Computed values

* ThRhGa (P-62m): anisotropic Eliashberg theory in r²SCAN superconducting transition temperature from anisotropic Eliashberg theory with the r2SCAN functional 0.6 K
* NiFe3P2 (Pmm2): r²SCAN (remark: the magnetic order is undecided) largest atomic magnetic moment 2.40 μ_B, magnetisation μ0M 0.00 T, abs((N_↑ − N_↓)/(N_↑ + N_↓)) at EF 0.00 %, energy of the lowest non-ferromagnetic order relative to the ferromagnetic state -14 meV per magnetic atom
* Al3Pd2La5 (Cmcm): r²SCAN ρph(300 K) along the best-conducting direction (r2SCAN) 204.17 micro-ohm cm
* pyrochlore praseodymium stannate: r²SCAN (remark: 4f moments left out) magnetization M 0.0 μ_B/atom
* gamma-LiFeO2 (I41/amd): r²SCAN+U computed band-gap energy 2.5 eV
* Y2BaTe4 (Pnma): r²SCAN+rVV10 maximum directional lattice thermal conductivity at 300 K from the Boltzmann transport equation with r2SCAN 2.80 W/m·K
* ZnFe2 (P-3m1): r²SCAN G 63 GPa, Young's modulus 165 GPa
* In3Sr4Ge (Pmm2): r²SCAN magnetization M 0.0 μ_B/atom